Simulation summary

| Crystal | System | Theory | Remark | Result |
|---|---|---|---|---|
| decomposition of surface-bound C₂H₂ to surface-bound CHC and hydrogen adatom on Ru(101̄1) | - | harmonic transition-state theory on RPBE//rev-vdW-DF2 | - | log10(k_1/s⁻¹), forward step, T = 200 °C 7.9; log10(k_1/s⁻¹), forward step, T = 300 °C 8.9; log10(k_1/s⁻¹), forward step, T = 400 °C 9.6; log10 of the reverse rate constant in s⁻¹ at 300 °C, per site at unit coverages 6.0; log10 of the reactive sticking probability at 300 °C 0.0 |
| decomposition of surface-bound CH₂CO to surface-bound CH₂C and oxygen adatom on Mo(321) | - | harmonic transition-state theory on optB88-vdW//rev-vdW-DF2 | the same calculation in rev-vdW-DF2 missed its lab check on barriers | log10(k_1/s⁻¹), forward step, T = 200 °C 10.2; log10(k_1/s⁻¹), forward step, T = 300 °C 10.7; log10(k_1/s⁻¹), forward step, T = 400 °C 11.1; log10 of the reverse rate constant in s⁻¹ at 300 °C, per site at unit coverages -3.8; log10 of the reactive sticking probability at 300 °C 0.0 |
| MoO₂(NH₂)Cl* rearrangement to MoO₂(HCl)(NH)* over Mo/N-terminated β-Mo₂N(001) | - | harmonic transition-state theory on optB88-vdW//rev-vdW-DF2 | the same calculation in rev-vdW-DF2 missed its lab check on barriers; the program warned about an electronic state; probably too high; no saddle, and the path may rise further | log10(k_1/s⁻¹), forward step, T = 200 °C -12.5; log10(k_1/s⁻¹), forward step, T = 300 °C -7.7; log10(k_1/s⁻¹), forward step, T = 400 °C -4.3; log₁₀ of the backward rate constant k_b (s⁻¹) at 300 °C 12.9 |
| the reaction CH3OH* → CH3O* + H* on N/Ti-terminated TiN(100) | - | harmonic transition-state theory on rev-vdW-DF2 | this method missed its lab check on barriers | log10(k_1/s⁻¹), forward step, T = 200 °C 9.8; log10(k_1/s⁻¹), forward step, T = 300 °C 10.2; log10(k_1/s⁻¹), forward step, T = 400 °C 10.5; log10 of the reverse rate constant in s⁻¹ at 300 °C, per site at unit coverages 6.7; log10 of the reactive sticking probability at 300 °C -0.4 |
| the reaction RuF* → Ru* + F* on Ru/Si-terminated CsCl-type RuSi(110) | - | harmonic transition-state theory on RPBE//rev-vdW-DF2 | - | log10(k_1/s⁻¹), forward step, T = 200 °C 3.3; log10(k_1/s⁻¹), forward step, T = 300 °C 4.9; log10(k_1/s⁻¹), forward step, T = 400 °C 6.0; log10 of the reverse rate constant in s⁻¹ at 300 °C, per site at unit coverages 6.3 |
| the reaction AlClF* → AlCl* + F* on Al/Co-terminated CoAl(110) | - | harmonic transition-state theory on RPBE//rev-vdW-DF2 | - | log10(k_1/s⁻¹), forward step, T = 200 °C 6.1; log10(k_1/s⁻¹), forward step, T = 300 °C 7.2; log10(k_1/s⁻¹), forward step, T = 400 °C 8.0; log10 of the reverse rate constant in s⁻¹ at 300 °C, per site at unit coverages 11.9 |
| surface reaction NbF₅* + SiH₃* ⟶ NbF₄* + SiH₃F* on the Si-terminated NbSi₂(101̄2) slab | - | harmonic transition-state theory on RPBE//rev-vdW-DF2 | the saddle is only one stage's, and another may be higher; a lower path, on which other bonds change too, may exist; DFT didn't follow the whole path | log10 of the forward rate constant in s⁻¹ at 200 °C, per site at unit coverages 4.8; log10 of the forward rate constant in s⁻¹ at 300 °C, per site at unit coverages 6.3; log10 of the forward rate constant in s⁻¹ at 400 °C, per site at unit coverages 7.3; log10 of the reverse rate constant in s⁻¹ at 300 °C, per site at unit coverages -3.9 |
| H loss from CH₃CH₂CH₂CH* to give CH₃CH₂CH₂C* and H* on Si-terminated C49-TiSi₂(021) (a axis shortest, b axis longest) | - | harmonic transition-state theory on rev-vdW-DF2 | this method missed its lab check on barriers | log10(k_1/s⁻¹), forward step, T = 200 °C 7.4; log10(k_1/s⁻¹), forward step, T = 300 °C 8.3; log10(k_1/s⁻¹), forward step, T = 400 °C 9.1; log10 of the reverse rate constant in s⁻¹ at 300 °C, per site at unit coverages 4.5 |
| reaction SiCl2* → SiCl* + Cl* on Ni/Si-terminated NiSi(111) precovered with 3.5 Cl per nm² | cell cross-section 1.16 nm^2 | harmonic transition-state theory on rev-vdW-DF2 | this method missed its lab check on clean surfaces' barriers; the saddle has no imaginary mode on a rigid slab; the surface itself rearranges; the layer rearranges into a higher form than its reference, and a lower one may exist | log10(k_1/s⁻¹), forward step, T = 200 °C 8.2; log10(k_1/s⁻¹), forward step, T = 300 °C 8.9; log10(k_1/s⁻¹), forward step, T = 400 °C 9.4; log10 of the reverse rate constant in s⁻¹ at 300 °C, per site at unit coverages 3.8 |
| reaction of adsorbed Ti(CH₃)Cl₃ with adsorbed AlH₃ to give adsorbed Ti(CH₃)Cl₂ and adsorbed AlH₃Cl on Al-terminated γ-TiAl(110) | - | harmonic transition-state theory on RPBE//rev-vdW-DF2 | - | log10 of the forward rate constant in s⁻¹ at 200 °C, per site at unit coverages 2.2; log10 of the forward rate constant in s⁻¹ at 300 °C, per site at unit coverages 4.2; log10 of the forward rate constant in s⁻¹ at 400 °C, per site at unit coverages 5.6 |
| cleavage of hydrogen from surface-bound CH₂C(CH₂)N, with CH₂C(CH)N and H both staying adsorbed, on θ-CuAl₂(001) terminated by aluminum | - | harmonic transition-state theory on optB88-vdW//rev-vdW-DF2 | the same calculation in rev-vdW-DF2 missed its lab check on barriers; the surface itself rearranges | log10(k_1/s⁻¹), forward step, T = 200 °C -6.1; log10(k_1/s⁻¹), forward step, T = 300 °C -2.7; log10(k_1/s⁻¹), forward step, T = 400 °C -0.4; log10 of the reverse rate constant in s⁻¹ at 300 °C, per site at unit coverages 4.5 |
| cyclo[C(C)CHCHCHCH]_ad + O_ad → cyclo[C(C)CCHCHCH]_ad + OH_ad on the (111) surface of Ir | - | harmonic transition-state theory on optB88-vdW//rev-vdW-DF2 | the same calculation in rev-vdW-DF2 missed its lab check on barriers | log10 of the forward rate constant in s⁻¹ at 200 °C, per site at unit coverages -1.5; log10 of the forward rate constant in s⁻¹ at 300 °C, per site at unit coverages 1.3; log10 of the forward rate constant in s⁻¹ at 400 °C, per site at unit coverages 3.2; log10 of the reverse rate constant in s⁻¹ at 300 °C, per site at unit coverages 4.9 |